First-principles data

TiMn2Se6 [No. 164] was studied in DFT-r2SCAN, where its density of states within about 0.2 eV of the Fermi level equals 0.290 states/eV per atom, its spin polarisation near the Fermi level equals 63.92 % and its largest spin moment on one atom equals 3.385 μB.